Co, (0001) thin film, thickness of about 12 Å, with substitution of the outermost Co by Rh by PBE -> density of states within about 0.2 eV of the Fermi energy 1.119 states/eV per atom, spin polarisation of the electronic states near the Fermi level -28.04 %, maximum spin magnetic moment on a single atom 1.794 μ_B
(112̄0) Ga₂CO surface (space group R3m), 4.9 Å thick film by MACE-MPA-0 (machine-learned potential) -> surface energy σ 0.93 J/m^2
(111) NaTl-type CdLi surface, 11.5 Å thick film by LDA (VWN) -> density of states within about 0.2 eV of the Fermi energy 0.461 states/eV per atom
SiSn (space group P3m1) by PBEsol -> density of states within about 0.4 eV of the Fermi energy 0.159 states/eV per atom
SnMoS4 (space group C2/m) by PBE+D3(BJ) -> calculated energy band gap 0.00 eV
cubic Laves phase Pd₂Sr (space group Fd3̄m), neutral Hᵢ defect, 24-atom simulation cell by PBE -> density of states within about 0.4 eV of the Fermi energy 0.440 states/eV per atom
(112̄0) ZnSiN₂ surface (space group R3m), 4.6 Å thick film by PBEsol+D3(BJ) -> CBM depth below vacuum 4.55 eV
Si₃C (space group P4̄m2) by PBE -> density of states within about 0.4 eV of the Fermi energy 0.122 states/eV per atom
RuGa3 (space group P42/mnm) by LDA -> calculated largest gap near EF 0.297 eV, calculated electronic gap between occupied and empty levels 0.297 eV
CuZn₂CdMg₂O₆ (space group Cm) by PBE+D3 (remark: doubtful) -> density of states within about 0.4 eV of the Fermi energy 0.243 states/eV per atom, spin polarisation of the electronic states near the Fermi level -70.28 %
(001) α-PbO2-type GeO₂ surface, 9.6 Å thick film by PBEsol -> IP 7.58 eV
antiperovskite PbCa₃O by PBE -> bulk modulus 52 GPa
(110) NbAs₂ surface (space group I4/mmm), 9.6 Å thick film by r²SCAN -> work function φ 4.27 eV
GaSe, sheet, under +2% of biaxial strain in its plane by PBE+D3 -> calculated largest gap near EF 1.655 eV, calculated electronic gap between occupied and empty levels 1.655 eV
AlTi₂Si₃ (space group Amm2) by PET-OMAD-S (machine-learned potential) -> atomic volume 14.3 Å³ per atom
InAlSc₂Y₂N₆ (space group P2/m) by LDA -> atomic volume 11.8 Å³ per atom